Computed values

With ωB97M-V//ωB97X-D3(BJ), we obtain for the gas-phase reaction MoOF4 + Si(NH2)(OSiH3)3 → Mo(NHSi(OSiH3)3)(OH)F4 (second reactant: a molecular model of an amino group on oxide; surface modeled: silicon oxynitride) (remark: not checked against measurements) an enthalpy change from reactants to products at 298 K of 53.2 kJ/mol, a Gibbs free energy of the products relative to the reactants at 100 °C and 1 bar of 129.0 kJ/mol, a Gibbs free energy of the products relative to the reactants at 200 °C and 1 bar of 149.9 kJ/mol, a Gibbs free energy of the products relative to the reactants at 300 °C and 1 bar of 170.7 kJ/mol and a Gibbs free energy of the products relative to the reactants at 400 °C and 1 bar of 191.4 kJ/mol. With CCSD(T)//PBE0-D3(BJ), we obtain for the gas-phase reaction SiH3CH3 → CH3 + SiH3 (remark: not checked against measurements) a molar enthalpy of reaction at 298 K of 366.8 kJ/mol. Calculations on the gas-phase reaction Ir(C5Me5)(chd) + H2 → IrH(chd) + C5Me5H (chd: 1,3-cyclohexadiene) with r²SCAN-D4//PBE0-D3(BJ) (remark: not checked against measurements) yield a reaction enthalpy change, ΔH_rxn (298 K) of 246.1 kJ/mol. Calculations on the gas-phase silylation NiCl2 + Si2H6 → Ni(SiH3)Cl + SiH3Cl with PW6B95-D3(BJ)//ωB97X-D3(BJ) (remark: not checked against measurements) yield an enthalpy change from reactants to products at 298 K of 35.4 kJ/mol. With PBE0-D3(BJ), we obtain for the gas-phase reaction GaMe2(NEt2) → GaMe2(NHEt) + C2H4 (remark: not checked against measurements) a reaction enthalpy change, ΔH_rxn (298 K) of 86.4 kJ/mol and a reaction entropy at 298 K and 1 bar of 173 J/(mol K). With optB88-vdW//PBE0-D3(BJ), we obtain for the gas-phase reaction cyclo[C(CH3)(SiI3)CHCHCHCH] → cyclo[CHCHCHCHCI(CH3)] + SiI2 (remark: not checked against measurements) a molar enthalpy of reaction at 298 K of 238.8 kJ/mol. Calculations on the protonolysis reaction TiBr₄ + HN(CH₃)₂ → Ti(N(CH₃)₂)Br₃ + HBr in the gas phase with PBE0-D3(BJ)//ωB97X-D3(BJ) (remark: the same calculation in ωB97M-V missed its lab check on transition metals' reaction enthalpies) yield an enthalpy change from reactants to products at 298 K of 28.7 kJ/mol. Calculations on the gas-phase reaction MoOI4 → MoI4 + O with PBE0-D3(BJ) (remark: not checked against measurements) yield a molar enthalpy of reaction at 298 K of 443.7 kJ/mol and a reaction entropy at 298 K and 1 bar of 125 J/(mol K). Calculations on the gas-phase reaction SiPh(OMe)3 + NH3 → SiPh(NH2)(OMe)2 + MeOH with ωB97M(2)//PBE0-D3(BJ) (remark: not checked against measurements) yield a reaction enthalpy change, ΔH_rxn (298 K) of 47.0 kJ/mol. With PBE0-D3(BJ), we obtain for the gas-phase reaction Al(CH3O)(CH3)2 → Al(CH3)2 + CH3O (remark: not checked against measurements) a molar enthalpy of reaction at 298 K of 456.7 kJ/mol and a reaction entropy at 298 K and 1 bar of 153 J/(mol K). With r²SCAN+rVV10//PBE0-D3(BJ), we obtain for the gas-phase reaction Al(EtCp)(CH3)2 → Al(CH3)2 + EtCp (remark: not checked against measurements) a molar enthalpy of reaction at 298 K of 311.0 kJ/mol. Calculations on the gas-phase reaction Co(EtCp)2 + H2 → Co(EtCp)H + EtCpH with PBE0-D3(BJ) (remark: not checked against measurements; the functionals disagree widely; a ground state's spin is unsure) yield a reaction enthalpy change, ΔH_rxn (298 K) of 146.8 kJ/mol and a reaction entropy at 298 K and 1 bar of 100 J/(mol K). Calculations on the gas-phase reaction Hf(N(CH3)2)3Cp + HOSiH2OSiH2OH → Hf(OSiH2OSiH2OH)(N(CH3)2)2Cp + HN(CH3)2 (second reactant: a molecular model of a pair of neighbouring silanols; surface modeled: silica) with PBE0-D3(BJ)//ωB97X-D3(BJ) (remark: not checked against measurements) yield an enthalpy change from reactants to products at 298 K of -126.5 kJ/mol. With RPBE//PBE0-D3(BJ), we obtain for the gas-phase reaction HCHO → HCO + H (remark: not checked against measurements) a molar enthalpy of reaction at 298 K of 342.9 kJ/mol. Calculations on the gas-phase reaction CF3C(O)CCOH → OHCCCO + CF3 with rev-vdW-DF2//PBE0-D3(BJ) (remark: not checked against measurements) yield a molar enthalpy of reaction at 298 K of 259.1 kJ/mol. Calculations on the gas-phase reaction ZnMeEt → ZnHMe + C2H4 with ωB97M(2)//PBE0-D3(BJ) (remark: not checked against measurements) yield a reaction enthalpy change, ΔH_rxn (298 K) of 104.4 kJ/mol. Calculations on the gas-phase reaction BH2(NiPr2) → BH3 + iPrN=CMe2 with PBE0-D3(BJ) (remark: not checked against measurements) yield a reaction enthalpy change, ΔH_rxn (298 K) of 238.3 kJ/mol and a reaction entropy at 298 K and 1 bar of 176 J/(mol K). With ωB97M-V//PBE0-D3(BJ), we obtain for the gas-phase reaction AlBr → Al + Br (remark: not checked against measurements) a molar enthalpy of reaction at 298 K of 439.8 kJ/mol. Calculations on the gas-phase reaction WF6 + cyclo[NHSiH2NHSiH2] → W(cyclo[NSiH2NHSiH2])F5 + HF (second reactant: a molecular model of a silazane ring of two Si; surface modeled: silicon nitride) with r²SCAN-D4//ωB97X-D3(BJ) (remark: not checked against measurements; a structure keeps a stray imaginary mode) yield an enthalpy change from reactants to products at 298 K of 27.4 kJ/mol. Calculations on the gas-phase proton-transfer reaction IrF₆ + CH₃OH → Ir(CH₃O)F₅ + HF with PW6B95-D3(BJ)//ωB97X-D3(BJ) (remark: the same calculation in ωB97M-V missed its lab check on transition metals' reaction enthalpies; strong spin-orbit coupling is left out) yield an enthalpy change from reactants to products at 298 K of -69.4 kJ/mol. Calculations on the gas-phase reaction TaH(NMe2)4 → Ta(NMe2)3 + HNMe2 with ωB97M-V//PBE0-D3(BJ) (remark: not checked against measurements) yield a reaction enthalpy change, ΔH_rxn (298 K) of 225.3 kJ/mol, a Gibbs free energy change of the reaction at 298 K and 1 bar of 170 kJ/mol, a Gibbs free energy change of the reaction at 500 K and 1 bar of 132 kJ/mol and a Gibbs free energy change of the reaction at 700 K and 1 bar of 96 kJ/mol. Calculations on the gas-phase reaction CH2CHNCH2 → CH2CNCH2 + H with rev-vdW-DF2//PBE0-D3(BJ) (remark: not checked against measurements) yield a molar enthalpy of reaction at 298 K of 385.0 kJ/mol. Calculations on the gas-phase reaction ZrMe4 + H2O → ZrMe3(OH) + CH4 with CCSD(T)//PBE0-D3(BJ) (remark: not checked against measurements) yield a reaction enthalpy change, ΔH_rxn (298 K) of -188.6 kJ/mol. Calculations on the gas-phase reaction Si(OMe)3(OEt) → Si(OH)(OMe)3 + C2H4 with ωB97M-V//PBE0-D3(BJ) (remark: not checked against measurements) yield a reaction enthalpy change, ΔH_rxn (298 K) of 57.1 kJ/mol, a Gibbs free energy change of the reaction at 298 K and 1 bar of 8 kJ/mol, a Gibbs free energy change of the reaction at 500 K and 1 bar of -27 kJ/mol and a Gibbs free energy change of the reaction at 700 K and 1 bar of -63 kJ/mol. Calculations on the gas-phase reaction Pt(acac)2 + NH3 → Pt(NH2)(acac) + Hacac (acac: acetylacetonato) with r²SCAN-D4//PBE0-D3(BJ) (remark: not checked against measurements) yield a reaction enthalpy change, ΔH_rxn (298 K) of 155.4 kJ/mol. Calculations on the gas-phase reaction SiI3OCH3 → SiIOCH3 + I2 with optB88-vdW//PBE0-D3(BJ) (remark: not checked against measurements) yield a molar enthalpy of reaction at 298 K of 241.5 kJ/mol. Calculations on the formation of PtF₅ and SiH₃F from PtF₆ and SiH₃ via gas-phase abstraction with r²SCAN-D4//ωB97X-D3(BJ) (remark: the same calculation in ωB97M-V missed its lab check on transition metals' reaction enthalpies; strong spin-orbit coupling is left out) yield an enthalpy change from reactants to products at 298 K of -349.2 kJ/mol. With r²SCAN-D4//ωB97X-D3(BJ), we obtain for the vapor-phase conversion of Ru(CH₂CHCHCH₂)(CO)₂ into RuH(CH₂CHCHCH₂)(NH₂)(CO)₂ via NH₃ oxidative addition (remark: the same calculation in ωB97M-V missed its lab check on transition metals' reaction enthalpies; a species has a lower, rearranged form) an enthalpy change from reactants to products at 298 K of 24.5 kJ/mol. With r²SCAN-D4//PBE0-D3(BJ), we obtain for the gas-phase reaction Ir(MeCp)(chd) → IrH(chd) + cyclo[C(CH2)CHCHCHCH] (chd: 1,3-cyclohexadiene) (remark: not checked against measurements) a molar enthalpy of reaction at 298 K of 356.8 kJ/mol. Calculations on the gas-phase reaction cyclo[C(CH2CH3)(SiH3)CHCHCHCH] → EtCp + SiH3 with ωB97M(2)//PBE0-D3(BJ) (remark: not checked against measurements) yield a molar enthalpy of reaction at 298 K of 287.7 kJ/mol. With r²SCAN-D4//PBE0-D3(BJ), we obtain for the gas-phase reaction HfCp2(OiPr)2 → HfCp2H(OiPr) + Me2CO (remark: not checked against measurements) a reaction enthalpy change, ΔH_rxn (298 K) of 175.6 kJ/mol. Calculations on the gas-phase reaction CH2CHCHCCCH2 → CH2CCHCCCH2 + H with RPBE//PBE0-D3(BJ) (remark: not checked against measurements) yield a molar enthalpy of reaction at 298 K of 356.8 kJ/mol.